DFT results

## SrCu3O4 (space group Pm-3n, #223), neutral v_Cu, 32-atom cell, from the pure elements
r2SCAN results
E_form: 0.93 eV

## CaPd4Al6 (space group P-6m2)
r2SCAN results
unit-cell parameter a: 7.222 angstrom
unit-cell parameter c: 4.084 angstrom

## Ba3ScPb2O9 (space group P-3m1, #164)
PBEsol results
density of states within about 0.4 eV of the Fermi energy: 0.673 states/eV per atom

## 2H-MoSSe (space group P6_3mc, #186), sheet, 2 layers
LDA results
hole conductivity effective mass (directional harmonic mean): 1.311 mₑ

## Y2SSe2 (space group Cmcm, #63), neutral v_Y (6-fold site), 30-atom cell
r²SCAN+D3(BJ) results
calculated energy separation between the highest filled and lowest empty states: 0.000 eV

## Rh3Pd(1 0 0) slab (space group I4/mmm, #139), 7.6 Å film
r2SCAN results
average nearest-neighbor distance: 2.649 angstrom
film thickness (nucleus to nucleus): 5.860 angstrom
shortest interatomic distance: 2.627 angstrom

## ordered In0.5Al0.5N (space group Pna2_1, #33)
PET-OMat-S (machine-learned potential) results
ΔEf: -0.70 eV/atom

## AsSe2 (space group C2/m, #12)
rVV10 results
average volume per atom: 26.5 Å³/atom

## Hf5RuZn4 (space group P4/mmm), Zr substituting for Hf (site 1 of 3), 1 in 20
PBEsol results
calculated energy separation between the highest filled and lowest empty states: 0.000 eV

## FrAuSe (space group Cmcm, #63), Hg_Au, 25% Hg
LAK results
remark: doubtful
calculated largest gap near EF: 0.729 eV

## Cr23C6-type Fe23B6 (space group Fm-3m, #225)
PBEsol results
ΔEf: -0.20 eV/atom

## Mn5Co2(1 0 0) slab (space group C2/c, #15), 10.7 Å film
PBEsol results
remark: doubtful
magnetic moment per atom: 0.15 μB/atom

## VNi3(1 0 0) slab (space group Pmmn, #59), 8.1 Å film
HSE06 results
calculated bandgap energy: 0.00 eV

## Si5C (space group Cm, #8), Sb_Si (site 3 of 10), 1 in 30
N12 results
substitution energy E_sub: 1.59 eV

## Pd3Te2(0001) slab (space group R32, #155), 10.6 Å film
PBEsol results
E_surf: 1.14 J/m2

## Ga8Sn(1 0 1) slab (space group I4/mmm, #139), 8.0 Å film
PBEsol results
average nearest-neighbor distance: 2.755 angstrom
film thickness (nucleus to nucleus): 6.122 angstrom
shortest interatomic distance: 2.698 angstrom